{"formula": "tetragonal ZnRu3SiGe", "sg": "I4/mmm, no. 139", "xc": "LDA", "density of states within about 0.4 eV of the Fermi level [states/eV per atom]": 0.612}
{"formula": "tetragonal VTiSi", "sg": "P4/nmm, no. 129", "xc": "LDA", "lowest optical phonon at the zone centre (negative if imaginary) [cm⁻¹]": 165.6}
{"formula": "half-Heusler RuZrTe", "xc": "PBEsol", "lowest optical phonon at the zone centre (negative if imaginary) [cm⁻¹]": 183.7}
{"formula": "ZnTe", "sg": "P6422", "case": "+1.2% biaxial strain in the (11-20) plane", "xc": "HSE06", "strain normal to the (11-20) plane [%]": -0.877}
{"formula": "Cd4S3Se", "sg": "P-4m2", "xc": "r2SCAN+D3(BJ)", "calculated smallest direct gap [eV]": 1.389}
{"formula": "tetragonal Cd2Au4YLa5", "sg": "I4mm, no. 107", "xc": "r2SCAN+SOC", "formation energy [eV per atom]": -0.71}
{"formula": "tetragonal HfRb2FBr5", "sg": "I4mm, no. 107", "xc": "r2SCAN+D3(BJ)", "lowest optical phonon at the zone centre (negative if imaginary) [cm⁻¹]": -29.35, "mean electronic relative permittivity": 2.970, "long-wavelength refractive index (mean over directions)": 1.723, "birefringence (extraordinary less ordinary index)": -0.078}
{"formula": "MnCoSe2", "sg": "P-4m2", "xc": "rVV10", "remark": "doubtful", "elastic constant C12 [GPa]": 26.63, "elastic constant C13 [GPa]": 16.67, "elastic constant C33 [GPa]": 36.57, "elastic constant C44 [GPa]": 11.03, "largest spin moment on one atom [μB]": 2.601, "Poisson's ratio (Hill average)": 0.255}
{"formula": "tetragonal ordered In0.4Ga0.2Al0.4P", "sg": "I-4m2, no. 119", "xc": "PBEsol", "remark": "without LO-TO splitting", "highest zone-center phonon frequency [cm⁻¹]": 434}
{"formula": "trigonal AlAgS2", "sg": "P3m1, no. 156", "case": "-0.5% biaxial strain in the (10-10) plane", "xc": "HSE06", "lowest optical phonon at the zone centre (negative if imaginary) [cm⁻¹]": 34.76}
{"formula": "GaAl2As3", "sg": "P3m1", "case": "+2.4% biaxial strain in the (11-20) plane, other dimensions held", "xc": "PBEsol+D3", "energy relative to the unstrained cell [meV/atom]": 14.02, "mean in-plane stress, positive in tension [GPa]": 3.898}
{"formula": "SnGeN2", "sg": "I-42d", "case": "on the lattice of ZnGeN2", "xc": "r²SCAN", "density of states within about 0.2 eV of the Fermi level [states/eV per atom]": 0.256}